Computed values

Cd2SiO4 (space group I4/mmm) / MACE-MPA-0 (machine-learned potential) / shear modulus (Hill average): 70.71 GPa / Young's modulus (Hill average): 185.7 GPa / elastic constant C11: 245.4 GPa / elastic constant C12: 126.1 GPa / elastic constant C13: 132.3 GPa / elastic constant C33: 218.9 GPa
Pt3CuAl2 (space group P3m1), on the lattice of Ni3CuAl2 / MACE-MPA-0 (machine-learned potential) / shear modulus (Hill average): 132.9 GPa / Young's modulus (Hill average): 363.6 GPa / elastic constant C11: 670.2 GPa / elastic constant C12: 364.6 GPa / elastic constant C13: 338.3 GPa / elastic constant C33: 714.4 GPa
TlAu2Sb (space group P4/mmm) / SevenNet-l3i5 (machine-learned potential) / shear modulus (Hill average): 8.52 GPa / Young's modulus (Hill average): 24.38 GPa / elastic constant C11: 69.62 GPa / elastic constant C12: 57.97 GPa / elastic constant C13: 47.01 GPa / elastic constant C33: 84.71 GPa
Co2Ag3Ir3 (space group Amm2) / MACE-MPA-0 (machine-learned potential) / shear modulus (Hill average): 53.01 GPa / Young's modulus (Hill average): 143.5 GPa / Poisson's ratio (Hill average): 0.354 / longitudinal speed of sound in a polycrystal: 4.059 km/s / transverse speed of sound in a polycrystal: 1.931 km/s / elastic Debye temperature: 263.0 K
Pt2PdNi3 (space group P3m1) / EAM (force field) / shear modulus (Hill average): 56.82 GPa / Young's modulus (Hill average): 154.2 GPa / elastic constant C11: 269.2 GPa / elastic constant C12: 144.5 GPa / elastic constant C13: 126.1 GPa / elastic constant C33: 281.0 GPa
TiCo5 (space group Cm) / MACE-MPA-0 (machine-learned potential) / shear modulus (Hill average): 62.18 GPa / Young's modulus (Hill average): 167.3 GPa / Poisson's ratio (Hill average): 0.346 / longitudinal speed of sound in a polycrystal: 5.676 km/s / transverse speed of sound in a polycrystal: 2.757 km/s / elastic Debye temperature: 407.6 K
Ag2Ga2SSe3 (space group P1), P1 ordering, 58% unlike pairs / PET-OMat-S (machine-learned potential) / shear modulus (Hill average): 15.64 GPa / Young's modulus (Hill average): 42.25 GPa / highest zone-centre vibration of the computed cell: 314.1 cm⁻¹ / energy relative to the C2 order: 60.70 meV/atom / Poisson's ratio (Hill average): 0.350 / longitudinal speed of sound in a polycrystal: 3.628 km/s
Au2GeSe3 (space group Cc) / PET-OMAD-S (machine-learned potential) / shear modulus (Hill average): 13.17 GPa / Young's modulus (Hill average): 34.47 GPa / Poisson's ratio (Hill average): 0.309 / longitudinal speed of sound in a polycrystal: 2.406 km/s / transverse speed of sound in a polycrystal: 1.266 km/s / elastic Debye temperature: 146.7 K